{"formula": "Bi2InO4F", "sg": "C2/m, monoclinic", "case": "(010) facet, d_slab = 3.4 Å", "xc": "DFT-HSE06", "mean distance to the nearest neighbour [Å]": 2.077, "distance between the film's outermost nuclei [Å]": 2.291, "shortest distance between two atoms [Å]": 2.037}
{"formula": "FeCo2Ni4", "sg": "R3m, rhombohedral", "case": "(11-20) facet, d_slab = 3.7 Å", "xc": "DFT-PBEsol", "mean distance to the nearest neighbour [Å]": 2.321, "distance between the film's outermost nuclei [Å]": 2.354, "shortest distance between two atoms [Å]": 2.226}
{"formula": "MgAu2Bi", "sg": "P4/mmm, tetragonal", "case": "(110) facet, d_slab = 7.3 Å", "xc": "DFT-r2SCAN", "mean distance to the nearest neighbour [Å]": 2.862, "distance between the film's outermost nuclei [Å]": 5.029, "shortest distance between two atoms [Å]": 2.731}
{"formula": "Mn3IrSi", "sg": "P2_13, cubic", "case": "(110) facet, d_slab = 8.8 Å", "xc": "DFT-PBEsol", "remark": "doubtful", "mean distance to the nearest neighbour [Å]": 2.407, "distance between the film's outermost nuclei [Å]": 7.672, "shortest distance between two atoms [Å]": 2.314}